Within r²SCAN, orthorhombic ordered UGe₁.₅Si₁.₅ (Pmmm, No. 47) is found to have a net magnetic moment of 0.00 μB per atom.

Within GGA-PBE, CdCr2O5 (P-1) is found to have a net magnetic moment of 0.50 μB per atom.

Within GGA-PBEsol, tetragonal RuReO₄ (I4₁md, No. 109) is found to have a net magnetic moment of 0.00 μB per atom.

CaSm3Be (Pm-3m) was studied in r²SCAN (remark: 4f moments left out), where its net magnetic moment equals 0.23 μB per atom.

orthorhombic CoAlSi (Pnma, No. 62) was studied in GGA-PBEsol, where its net magnetic moment equals 0.00 μB per atom.

Mg4VO5 (R-3m) was studied in r²SCAN, where its net magnetic moment equals 0.00 μB per atom.

tetragonal Na₂Li₂BaTe₃ (P4mm, No. 99) was studied in r²SCAN, where its net magnetic moment equals 0.00 μB per atom.

tetragonal TlAlTe₂ (I-4m2, No. 119) was studied in r2SCAN+rVV10, where its net magnetic moment equals 0.00 μB per atom.

tetragonal Sr₂Mn₂NiSb₄ (P4mm, No. 99) was studied in r²SCAN, where its net magnetic moment equals 0.00 μB per atom.

cubic K₂FeTcO₆ (Fm-3m, No. 225) was studied in r2SCAN+U, where its net magnetic moment equals 0.00 μB per atom.

trigonal Ba₃Sb₂ (P-3m1, No. 164) was studied in GGA-PBE, where its net magnetic moment equals 0.00 μB per atom.

Within r²SCAN, tetragonal LaCoGa (P4/nmm, No. 129) is found to have a net magnetic moment of 0.00 μB per atom.